PBEsol run on Ge3N4 in P31c, +1.2% biaxial strain in the (11-20) plane (remark: doubtful: the cell isn't fully relaxed) finished: strain energy Es = 3.698 meV per atom, mean in-plane normal stress in the tension-positive convention = 3.941 GPa
rVV10 run on 3R-tungsten disulfide, +3.6% shear strain between [11-20] and [1-100] finished: calculated minimum direct band gap = 1.766 eV [experiment: unstrained WS2 (3R, R3m): smallest direct gap = 2.06 eV (77 K, A exciton transition energy, exciton binding not added)]
SCAN+rVV10 run on AuCu3 in Pmm2, on the lattice of AuAg3 finished: density of states N(E) averaged over approximately EF ± 0.2 eV = 0.300 states/eV per atom, ⟨vF⟩ = 9.552 10⁵ m/s
HSE06 run on Ge6 Pb1 Si2 Sn7 in Pm, no. 6 finished: density of states N(E) averaged over approximately EF ± 0.4 eV = 0.048 states/eV per atom, energy relative to the composition-weighted average of Sn7Ge6Si3 and Sn7Ge6Pb3 in their Pm forms = 16.09 meV per atom